Calculated properties

At the DFT (r2SCAN) level, CrNiRh (P4mm) shows a maximum local magnetic moment of 2.80 μB, a saturation magnetic polarisation J_s of 0.00 T, a magnitude of the spin polarisation of the Fermi-level density of states of 0.0 % and an energy advantage of parallel spin alignment over the best alternative arrangement of -261 meV per magnetic atom.